DFT results

Crystal & Symmetry & Case & Theory & Remark & Result \\
\hline
MnFe2Al & F-43m & neutral point defect V_Al, 32-atom cell & rMS-RPBEl & doubtful & density of states N(E) averaged over approximately EF ± 0.4 eV 0.880 states/eV per atom; spin polarization around the Fermi energy -8.08 %; total magnetic moment per cell 8.345 Bohr magnetons; largest atomic spin magnetic moment 3.487 Bohr magnetons \\
Mg3In2SnO8 & Cm & neutral point defect V_Mg (site 1 of 3), 28-atom cell & PBE0 & - & theoretical largest energy gap near the Fermi level 2.650 eV; theoretical ε(lowest unoccupied) − ε(highest occupied) 2.650 eV; total magnetic moment per cell 2 Bohr magnetons; largest atomic spin magnetic moment 0.836 Bohr magnetons \\
Ni6Cu3Sn2Sb & P-3m1 & (10-10) surface, 3.6 Å film & DFT-r2SCAN & - & E_vac − EF 4.39 eV \\
Sc3Ir2Cu & P4/mmm & (110) face, 4.4 Å film & r2SCAN+D3(BJ)+SOC & - & E_vac − EF 3.62 eV \\
FePtCu2 & I-4m2 & (100) face, 7.4 Å film & vdW-DF-C09 & - & E_vac − EF 4.79 eV \\
CsCl-type MnPd & - & point defect Sn_Pd, 1 in 16 & DFT-r2SCAN & not the ground state; doubtful & substitution energy 1.11 eV \\
RhPdZnAl & P4mm & (110) face, 6.4 Å film & DFT-HSE06 & - & density of states N(E) averaged over approximately EF ± 0.2 eV 0.285 states/eV per atom \\
SrAg3Ga2 & C2/m & (110) face, 8.2 Å film & DFT-HSE06 & - & theoretical electronic band gap 0.00 eV \\
Sc4ZrRh5 & P4/mmm & (110) face, 9.0 Å film & DFT-HSE06 & doubtful: it includes the strain energy of another functional's geometry & surface energy per unit area 1.70 J m⁻² \\
TiV5 & C2/m & (110) face, 14.5 Å film & DFT-HSE06 & - & density of states N(E) averaged over approximately EF ± 0.2 eV 0.895 states/eV per atom \\
Pb7S5Se2 & P-1 & (110) face, 8.2 Å film & HISS & - & theoretical lowest direct bandgap 1.937 eV \\
Ac2Cu2O2SeS & Imma & - & DFT-PBEsol & - & atomic volume 18.1 Å³ per atom \\